Computed values

crystal & space group & case & functional & result \\
\hline
vanadium(IV) telluride & P-6m2, no. 187 & ferromagnetic & vdW-DF2 & highest spin magnetic moment among all atomic sites 1.103 Bohr magnetons \\
Sc-Hf-Bi compound ScHfBi & I4/mmm, no. 139 & - & MS2 & density of states within about 0.2 eV of the Fermi energy 0.919 states/eV per atom \\